DFT results

r2SCAN+U+rVV10 predicts that Ga3CuO5 [C2/m] has a volume of 10.7 Å³ per atom.
DFT (r2SCAN) gives Ir4Sc4Ba [P4/nmm] a bulk modulus of 52 GPa.
DFT (r2SCAN) gives boric oxide (B2O3) [C2/c] a density of 2.32 g/cm³, an energy above competing phases of 32 meV/atom and a cohesive energy of 6.69 eV/atom. Measurements on B2O3 (amorphous) find a density of 1.8 g/cm³ (ambient conditions). Measurements on B2O3 (phase not stated) find a cohesive energy of 3145.7 kJ/mol, or 6.5206 eV per atom (298.15 K, enthalpy of atomisation at 298 K).
DFT (r2SCAN) gives the neutral point defect V_Zr in Bi8Co7Zr8 [F-43m] a change of the net moment by a vacancy of 0.00 μB.